Task: estimate the r2SCAN-L result for Ta substituting for Sc in ScPt2Si2 (P4/nmm) (1 in 8) (remark: doubtful: it includes the strain energy of another functional's geometry).
Answer: ΔE_sub 2.23 eV

Task: estimate the r2SCAN meta-GGA result for substitutional W on the Bi site (9-fold site) in Ba7Bi3O2 (I4/mmm, #139) (1/6 substitution).
Answer: ΔE_sub 7.73 eV

Task: estimate the r2SCAN meta-GGA result for substitutional Nb on the Ru site in BaSrRu2O6 (I-42m, #121) (1/6 substitution).
Answer: ΔE_sub -6.71 eV

Q: What does DFT (PBEsol) give for substitutional S on the As site in BaAg4As2 (P4_2/mnm, #136) (1/8 substitution)?
A: The ΔE_sub is -0.65 eV.

Task: estimate the HSE06 hybrid DFT result for substitutional Zn on the Ti site in Ti2Ag (I4/mmm, #139) (1/18 substitution).
Answer: ΔE_sub 0.20 eV

Task: estimate the MACE-MPA-0+D3(BJ) (machine-learned potential) result for substitutional Ge on the O site in cinnabar-type mercury monoxide (1/12 substitution).
Answer: ΔE_sub 2.02 eV

Q: What does r2SCAN meta-GGA give for substitutional Fe on the Pd site (next to 4 Pd, 3 Zn and 4 Zr) in Zr2Pd4ZnAl (P-3m1, #164) (1/16 substitution)?
A: The ΔE_sub is 2.09 eV.

Q: What does r2SCAN meta-GGA give for substitutional B on the N site (next to 1 Hf and 5 Ti) in HfTi3N4 (I4/mmm, #139) (1/16 substitution)?
A: The ΔE_sub is 2.37 eV.

Task: estimate the DFT-LDA result for Ir substituting for Rh (14-fold site) in Rh3NiAl4 (P4/mmm) (1 in 12) (remark: doubtful: it includes the strain energy of another functional's geometry).
Answer: ΔE_sub 0.24 eV

Q: What does r2SCAN meta-GGA give for substitutional Zn on the Li site in KLi2AcBi2 (P-3m1, #164) (1/8 substitution)?
A: The ΔE_sub is 1.24 eV.

Q: What does r2SCAN+D3(BJ) give for substitutional Sn on the Ga site in AgCd2GaTe4 (I-42m, #121) (1/4 substitution)?
A: The ΔE_sub is 1.19 eV.

Q: What does r2SCAN meta-GGA give for Ni substituting for Co in MnCoSn4 (C2/m) (1 in 4) (remark: doubtful)?
A: The ΔE_sub is -0.15 eV.

Task: estimate the PET-OMAD-S (machine-learned potential) result for S substituting for B (next to 2 B) in W3RhB3 (Cmcm) (1 in 18).
Answer: ΔE_sub 3.28 eV

Q: What does PET-OMAD-S (machine-learned potential) give for substitutional Ge on the As site (next to 4 Ga) in In3Ga5As8 (Fmm2, #42) (1/16 substitution)?
A: The ΔE_sub is 0.91 eV.

Q: What does DFT-LDA give for substitutional Ge on the P site in MgP2H10O10 (P-1, #2) (1/4 substitution) (remark: doubtful: it includes the strain energy of another functional's geometry)?
A: The ΔE_sub is 4.25 eV.

Task: estimate the DFT (PBEsol) result for substitutional Ga on the Cd site (site 1 of 3) in Cd3ZnSe2Te2 (Pmm2, #25) (1/12 substitution).
Answer: ΔE_sub 0.81 eV

Task: estimate the r2SCAN+D3(BJ)-ATM result for substitutional Ca on the Ba site (site 1 of 2) in barium metatitanate (C222_1, #20) (1/6 substitution).
Answer: ΔE_sub 0.65 eV

Q: What does SevenNet-0 (machine-learned potential) give for substitutional Lu on the Sc site (next to 4 As and 2 S) in Sc4As3S (Cmmm, #65) (1/16 substitution)?
A: The ΔE_sub is -0.14 eV.

Task: estimate the DFT (PBEsol) result for In substituting for Si (site 3 of 3) in Ti3Ta3Si4 (C2) (1 in 12).
Answer: ΔE_sub 2.72 eV

Task: estimate the DFT (PBEsol) result for substitutional S on the O site in La3GaO (R-3m, #166) (1/7 substitution).
Answer: ΔE_sub 3.28 eV

Task: estimate the PET-MAD-S 1.6+D3(BJ) (machine-learned potential) result for substitutional Bi on the Te site (site 3 of 7) in Cd3Zn4Te7 (P1, #1) (1/14 substitution).
Answer: ΔE_sub 1.79 eV

Task: estimate the HSE06 hybrid DFT result for substitutional Pt on the vanadium site in A15 V3Pd (1/24 substitution).
Answer: ΔE_sub -1.08 eV

Q: What does r2SCAN meta-GGA give for substitutional Nb on the Pa site in protactinium(IV) oxide (Fm-3m, #225) (1/8 substitution)?
A: The ΔE_sub is 4.40 eV.

Task: estimate the HSE06 hybrid DFT result for P substituting for Se in Co3Se4 (I41/amd) (1 in 16) (remark: doubtful: it includes the strain energy of another functional's geometry).
Answer: ΔE_sub 0.46 eV